- strontium protactinium phosphide (Sr₂PaP₃) (No. 12): r2SCAN+rVV10 avg. Bader vol. (Sr) 19.3 Å^3, avg. Bader vol. (Pa) 20.8 Å^3, avg. Bader vol. (P) 33.4 Å^3
- Fr₂KC₂O₆ (No. 12): r2SCAN avg. Bader vol. (Fr) 38.6 Å^3, avg. Bader vol. (K) 19.4 Å^3, avg. Bader vol. (C) 3.1 Å^3, avg. Bader vol. (O) 17.4 Å^3
- intermetallic NiAu₃Sn₆ (No. 14): r2SCAN avg. Bader vol. (Ni) 14.4 Å^3, avg. Bader vol. (Au) 24.4 Å^3, avg. Bader vol. (Sn) 22.7 Å^3
- Mg5GaAl2 (Cmcm): r2SCAN avg. Bader vol. (Mg) 9.9 Å^3, avg. Bader vol. (Ga) 30.4 Å^3, avg. Bader vol. (Al) 39.7 Å^3
- Th2RuIr3Si4 (P-4m2): r2SCAN avg. Bader vol. (Th) 20.2 Å^3, avg. Bader vol. (Ru) 18.4 Å^3, avg. Bader vol. (Ir) 22.9 Å^3, avg. Bader vol. (Si) 11.4 Å^3
- Na2Ca3PaTe6 (C2/m): r2SCAN+rVV10 avg. Bader vol. (Na) 9.9 Å^3, avg. Bader vol. (Ca) 14.8 Å^3, avg. Bader vol. (Pa) 23.5 Å^3, avg. Bader vol. (Te) 49.1 Å^3
- calcium selenide (No. 194): r2SCAN+rVV10 avg. Bader vol. (Ca) 13.9 Å^3, avg. Bader vol. (Se) 38.4 Å^3
- La₄CTe₂S (No. 10): r2SCAN+rVV10 avg. Bader vol. (La) 23.3 Å^3, avg. Bader vol. (C) 23.2 Å^3, avg. Bader vol. (Te) 40.3 Å^3, avg. Bader vol. (S) 28.4 Å^3